1. hexagonal Ba₂PdNiSb₂ (barium palladium nickel antimonide) (P-6m2), (0001) plane strained biaxially by +1.2%: PBEsol electronic DOS in a window of about ±0.2 eV centered on the Fermi energy 0.933 states/eV per atom, spin polarisation near the Fermi level -15.57 %, maximum spin magnetic moment on a single atom 0.243 μB, energy relative to the unstrained structure 3.580 meV/atom, average in-plane stress (tensile positive) 1.638 GPa
2. orthorhombic Cd-La-Rh compound Cd₂LaRh (Cmcm): optB86b-vdW electronic DOS in a window of about ±0.2 eV centered on the Fermi energy 0.569 states/eV per atom
3. HfFePd6 (P4/mmm), -1.6% biaxial strain in the (001) plane: HSE06 electronic DOS in a window of about ±0.2 eV centered on the Fermi energy 0.201 states/eV per atom, spin polarisation near the Fermi level -0.52 %, maximum spin magnetic moment on a single atom 3.901 μB
4. C15 PuPt₂: optB86b-vdW+SOC (remark: doubtful: the average over energy may be far from the value at the Fermi level itself, and can even change the other way) electronic DOS in a window of about ±0.2 eV centered on the Fermi energy 2.265 states/eV per atom
5. monoclinic AlPS₂ (P2/c): OFR2 electronic DOS in a window of about ±0.2 eV centered on the Fermi energy 0.216 states/eV per atom
6. Pt2PdNi3 (P2/m): BLYP+SOC electronic DOS in a window of about ±0.2 eV centered on the Fermi energy 1.581 states/eV per atom, maximum spin magnetic moment on a single atom 0.628 μB, maximum magnitude of the site-projected orbital moment 0.094 μB
7. tetragonal Mo-Al compound Mo₂Al₃ (I4/mmm), (001) in-plane biaxial strain of +2.4%, no out-of-plane cell relaxation: rSCAN electronic DOS in a window of about ±0.2 eV centered on the Fermi energy 0.462 states/eV per atom
8. CrB-type LaGa: HSE06 electronic DOS in a window of about ±0.2 eV centered on the Fermi energy 0.579 states/eV per atom, mean Fermi velocity ⟨vF⟩ 2.617 10⁵ m/s
9. tetragonal RuFe₂ZnC (ruthenium iron zinc carbide) (P4/mmm): mBEEF electronic DOS in a window of about ±0.2 eV centered on the Fermi energy 0.609 states/eV per atom, spin polarisation near the Fermi level -54.90 %, maximum spin magnetic moment on a single atom 2.312 μB
10. tetragonal Ir-Ag-Ni compound IrAg₂Ni (I4/mmm): PBEsol electronic DOS in a window of about ±0.2 eV centered on the Fermi energy 1.544 states/eV per atom, mean Fermi velocity ⟨vF⟩ 2.108 10⁵ m/s, spin polarisation near the Fermi level -51.94 %, maximum spin magnetic moment on a single atom 0.497 μB
11. TaIr7 (Fm-3m): PBEsol electronic DOS in a window of about ±0.2 eV centered on the Fermi energy 0.790 states/eV per atom
12. rhombohedral HfZrTaTe₆ (hafnium zirconium tantalum telluride) (R3): TASK electronic DOS in a window of about ±0.2 eV centered on the Fermi energy 0.424 states/eV per atom